First-principles data

| formula | case | method | remark | result |
|---|---|---|---|---|
| an isolated pair of neutral H and Pd atoms | lowest electronic state found, relative to the separate atoms | scalar-relativistic PBE0 | not checked against measurements | interatomic potential at 1.2 Å -0.915 eV; interatomic potential at 1.3 Å -1.809 eV |
| an isolated pair of neutral Ge and Ir atoms | lowest electronic state found, relative to the separate atoms | scalar-relativistic CCSD(T) | not checked against measurements | interatomic potential at 0.9 Å 304.1 eV |
| pair of neutral Cs and Re atoms in vacuum | lowest electronic state found, relative to the separated-atom limit | scalar-relativistic PBE0 | not checked against measurements | interatomic potential at 0.4 Å 8697.0 eV; interatomic potential at 0.45 Å 6028.1 eV; interatomic potential at 0.5 Å 4329.2 eV; interatomic potential at 0.6 Å 2398.0 eV; interatomic potential at 0.7 Å 1383.5 eV; interatomic potential at 0.8 Å 822.8 eV |
| an isolated pair of neutral H and Cu atoms | lowest electronic state found, relative to the separate atoms | scalar-relativistic Hartree-Fock | not checked against measurements | interatomic potential at 1.2 Å -0.205 eV |
| pair of neutral Sn and Te atoms in vacuum | lowest electronic state found, relative to the separated-atom limit | scalar-relativistic ωB97M-V | not checked against measurements | interatomic potential at 0.8 Å 746.9 eV; interatomic potential at 0.9 Å 476.8 eV; interatomic potential at 1 Å 301.9 eV; interatomic potential at 1.1 Å 192.4 eV; interatomic potential at 1.2 Å 124.2 eV; interatomic potential at 1.3 Å 81.19 eV |
| pair of neutral Ti and I atoms in vacuum | lowest electronic state found, relative to the separated-atom limit | scalar-relativistic CCSD(T) | not checked against measurements | interatomic potential at 0.9 Å 269.5 eV; interatomic potential at 1 Å 182.3 eV; interatomic potential at 1.1 Å 122.1 eV; interatomic potential at 1.2 Å 81.60 eV; interatomic potential at 1.3 Å 55.69 eV; interatomic potential at 1.4 Å 37.67 eV |
| pair of neutral Li and Ne atoms in vacuum | lowest electronic state found, relative to the separated-atom limit | scalar-relativistic MP2 | not checked against measurements | interatomic potential at 2 Å 0.228 eV; interatomic potential at 2.2 Å 0.178 eV; interatomic potential at 2.4 Å 0.142 eV; interatomic potential at 2.6 Å 0.111 eV; interatomic potential at 2.8 Å 0.084 eV |
| an isolated pair of neutral Mo and Cs atoms | lowest electronic state found, relative to the separate atoms | scalar-relativistic PBE0 | not checked against measurements | interatomic potential at 2.4 Å 1.171 eV; interatomic potential at 2.6 Å 0.472 eV; interatomic potential at 2.8 Å 0.022 eV; interatomic potential at 3 Å -0.278 eV |
| pair of neutral H and Cr atoms in vacuum | lowest electronic state found, relative to the separated-atom limit | scalar-relativistic CCSD(T) | not checked against measurements | interatomic potential at 0.05 Å 4864.6 eV; interatomic potential at 0.07 Å 3092.8 eV; interatomic potential at 0.15 Å 972.1 eV; interatomic potential at 0.2 Å 594.3 eV; interatomic potential at 0.25 Å 387.6 eV; interatomic potential at 0.3 Å 260.8 eV |
| pair of neutral Au and Pb atoms in vacuum | lowest electronic state found, relative to the separated-atom limit | scalar-relativistic Hartree-Fock | not checked against measurements; lacks spin-orbit coupling, which matters here | interatomic potential at 2 Å 4.509 eV; interatomic potential at 2.2 Å 1.005 eV; interatomic potential at 2.4 Å -0.391 eV |
| pair of neutral Ga and Lu atoms in vacuum | lowest electronic state found, relative to the separated-atom limit | scalar-relativistic MP2 | not checked against measurements | interatomic potential at 1 Å 163.7 eV; interatomic potential at 1.1 Å 103.8 eV; interatomic potential at 1.2 Å 66.55 eV; interatomic potential at 1.3 Å 43.14 eV; interatomic potential at 1.4 Å 28.30 eV; interatomic potential at 1.5 Å 18.80 eV |
| pair of neutral Na and Ru atoms in vacuum | lowest electronic state found, relative to the separated-atom limit | scalar-relativistic r2SCAN | not checked against measurements | interatomic potential at 1.8 Å 2.556 eV; interatomic potential at 2 Å 0.628 eV; interatomic potential at 2.2 Å -0.379 eV; interatomic potential at 2.4 Å -0.874 eV |